Calculated properties

We ran DFT (PBEsol) on a neutral missing Na atom (VNa) in HNa (space group I4/mmm) (under +1% of biaxial strain in the (001) plane, 32-atom cell, H-rich) (remark: doubtful: it includes the strain energy of another functional's geometry) and found that its formation energy E_f is 2.62 eV.
We ran hybrid DFT (HSE06) on an atomically thin sheet of GaIn5Se6 and found that its ionization potential (IP) is 6.25 eV.
We ran DFT (PBE) on O-site N (NO) (next to 1 Cd and 3 Zn) in ordered Cd0.5Zn0.5O (space group P3m1) (5.56% N) and found that its unit-cell edge length a is 3.446 Å, its unit-cell parameter c is 5.661 Å, its average of the 4 shortest interatomic distances from the doping site is 2.071 Å and its lattice volume change on a per-atom basis is -0.061 %.
We ran DFT (LDA) on the β-O7Si2Y2(1 1 0) surface (space group C2/m) (10.7 Å film) and found that its ionization potential (IP) is 6.52 eV.
When Sn substituting for Sb in Ti4Sb3 (space group I-43d) (1 in 12) is calculated with DFT (PBEsol), the density of states N(E) averaged over approximately E_F ± 0.4 eV is 0.891 states/eV per atom.
We ran MACE-MPA-0 (machine-learned potential) on CdMg3O6Zn2 (space group P3m1) and found that its bulk modulus is 154 GPa.
We ran rev-vdW-DF2 on an atomically thin sheet of CrPS4 (space group C2/m) (2 layers) and found that its m_h* (harmonic average over directions) is 1.026 m_0 and its largest atomic spin magnetic moment is 2.777 μ_B.
We ran DFT (LDA) on a neutral missing Se atom (VSe) (site 2 of 3) in ordered InSe0.75S0.25 (space group P3m1) (32-atom cell, from the pure elements) (remark: doubtful: it includes the strain energy of another functional's geometry) and found that its formation energy E_f is 2.41 eV.
We ran DFT (r2SCAN) on the tetragonal BaO2(0 0 1) surface (space group I4/mmm) (13.7 Å film) and found that its surface energy σ is 0.34 J m-2.
When cubic BiNa3 is calculated with DFT (r2SCAN), the V/N is 27.5 Å3/atom.
We ran DFT (PBE) on the CdSe3Zn2(10-10) surface (space group P63mc) (10.6 Å film) and found that its computed E_g^dir is 1.415 eV.
When C-site Si (SiC) (site 2 of 4) in C3HfTa2 (space group P2/m) (16.7% Si) is calculated with SCAN, the density of states N(E) averaged over approximately E_F ± 0.4 eV is 0.281 states/eV per atom.